Q: What does rev-vdW-DF2 give for I adatom on free-standing monolayer h-BN (remark: such values missed their lab check)?
A: The (0/+) charge transition level above the VBM is -0.88 eV, the vacuum-aligned ε(+1/0) is -6.86 eV, the (−/0) charge transition level above the VBM is 2.07 eV and the vacuum-aligned ε(0/-1) is -3.90 eV.